| crystal | symmetry | system | method | remark | result |
|---|---|---|---|---|---|
| Au2Ca4Sr | P2_1/m, #11 | (001) surface plane, 8.1 Å film | r2SCAN | - | work function φ 2.6 eV |
| Pt3HfS8 | C2/m, #12 | - | rVV10 | - | lowest zone-centre optic mode frequency (negative when imaginary) -66.55 1/cm |
| Os2NpSi2 | I4/mmm, #139 | Pt_Os defect, 1 in 10 | PBEsol | - | unit cell dimension a 4.102 angstrom; lattice constant c 9.675 angstrom; mean dopant–neighbour distance over the 4 closest atoms 2.424 angstrom; volumetric strain based on volume per atom 0.237 % |
| PdFeSb4 | P2_1/c, #14 | (001) surface plane, 12.8 Å film | r2SCAN | - | work function φ 4.2 eV |
| In7GaTe8 | C2 | neutral Ga interstitial, 32-atom cell | LDA | - | calculated gap between the highest occupied and lowest unoccupied levels 0.000 eV |
| CuPt2Ti | P4/mmm, #123 | - | EAM (force field) | without LO-TO splitting | highest-frequency Γ mode without LO–TO splitting 261 1/cm |
| Al6Au2Pd | Immm, #71 | - | r2SCAN | - | cell volume per atom 18 Å³ per atom |
| Ti5Zr | P-62m, #189 | (10-10) surface plane, 4.4 Å film | EAM (force field) | - | surface formation energy 1.5 J m⁻² |
| TaAlN2 | P3m1 | (11-20) surface, 7.8 Å film | HSEsol | - | calculated band gap 0.0 eV |
| RhNb8 | I4/mmm, #139 | - | HSE06 | - | density of states N(E) averaged over approximately E_F ± 0.2 eV 0.725 states/eV per atom |
| Zr2Sn4S5ClSe6 | Pm | close pair | r²SCAN+D3(BJ) | - | defect pairing energy (negative when pairing is favourable) 0.072 eV |
| TaRb2Cl6 | Fm-3m, #225 | (111) surface plane, 5.7 Å film | LDA | - | calculated band gap 0.0 eV |
| Ir2SrGe2 | I4/mmm, #139 | - | r2SCAN | - | cell volume per atom 19 Å³ per atom |
| RhSrGe3 | I4mm, #107 | neutral v_Sr defect, 25-atom cell | r2SCAN | - | average outward movement of the atoms coordinating the defect site -0.074 angstrom; maximum change in position of a host atom 0.164 angstrom |
| Np4SO3 | Pm-3m | - | SevenNet-l3i5 (machine-learned potential) | - | VRH shear modulus G 30.07 GPa; isotropic Young's modulus in the Voigt–Reuss–Hill (VRH) scheme 83.28 GPa; ω_max(Γ) of the simulation cell 249.9 1/cm; E_mix (ref. NpS and NpO, both Fm-3m) 464.3 meV/atom; Poisson's ratio (Voigt–Reuss–Hill average) 0.385; longitudinal sound speed in the polycrystalline material 3.662 km s⁻¹ |
| GaZr2C | R-3m, #166 | (11-20) surface plane, 8.2 Å film | LDA | - | work function φ 3.4 eV |
| Bi2SSeI2 | - | Te_I defect (site 2 of 2) in a sheet, 1 in 12 | PBEsol | doubtful | conduction band minimum below the vacuum level 5.9 eV |
| Zr2ThO6 | C2/m, #12 | - | PBEsol | - | VRH shear modulus G 56.33 GPa; isotropic Young's modulus in the Voigt–Reuss–Hill (VRH) scheme 149.1 GPa; ω_max(Γ) of the simulation cell 710.9 1/cm; Poisson's ratio (Voigt–Reuss–Hill average) 0.323; longitudinal sound speed in the polycrystalline material 5.753 km s⁻¹; polycrystalline shear wave velocity 2.939 km s⁻¹ |
| WZn2O4 | C2/c, #15 | (001) surface plane, 6.5 Å film | r2SCAN | doubtful: the cells may differ in a second way, such as a distortion that only some of them made, so their differences needn't come from the stated change | conduction band minimum below the vacuum level 3.4 eV |
| BiInAg | F-43m, #216 | - | PBEsol | - | density of states N(E) averaged over approximately E_F ± 0.4 eV 0.527 states/eV per atom |
| Pb2Zr6O | P4/mnc, #128 | neutral v_Zr defect (site 1 of 2), 36-atom cell, from the pure elements | HSE06 | doubtful: it includes the strain energy of another functional's geometry | formation energy 1.5 eV |
| Al5In2Sb7 | I-4m2, #119 | Cd_Al defect (site 3 of 3), 1 in 10 | HSE06 | doubtful: it includes the strain energy of another functional's geometry | substitution energy 1.0 eV |
| InNiSc2 | P4/mmm, #123 | neutral C_i defect, 32-atom cell | PBEsol | - | density of states N(E) averaged over approximately E_F ± 0.4 eV 0.607 states/eV per atom |
| zinc metasilicate | Pnc2, #30 | (010) surface plane, 10.8 Å film | HISS | - | ionization potential (IP) 8.5 eV |
| Nb3Au2 | I4/mmm | Si substituting for Nb (next to 5 Au and 9 Nb), 16.7% Si | SCAN | - | density of states N(E) averaged over approximately E_F ± 0.4 eV 0.678 states/eV per atom |
| Sc2Se2Te | Immm, #71 | (100) surface plane, 3.9 Å film | r2SCAN | - | calculated E_g^dir 1.628 eV |
| scandium tantalate | Pmn2_1, #31 | P_O defect (site 2 of 4), 1 in 16 | SOGGA | doubtful | calculated largest gap near E_F 1.162 eV |
| In8Cu2AuAg | I4/mmm, #139 | - | HSE06 | - | bulk elastic modulus 58 GPa |
| Al2Cu4TiSc | I4_1/amd, #141 | - | SG4 | - | density of states N(E) averaged over approximately E_F ± 0.4 eV 0.322 states/eV per atom |
| W3Nb | Immm, #71 | - | r2SCAN | - | density of states N(E) averaged over approximately E_F ± 0.4 eV 0.389 states/eV per atom |
| In3Cu8Ag | Cm, #8 | neutral v_Cu defect (site 2 of 4), 36-atom cell | HSE12s | - | density of states N(E) averaged over approximately E_F ± 0.4 eV 0.314 states/eV per atom |
| Hf2Cu2Ga | P4/mbm | - | r2SCAN | - | density of states N(E) averaged over approximately E_F ± 0.4 eV 0.540 states/eV per atom |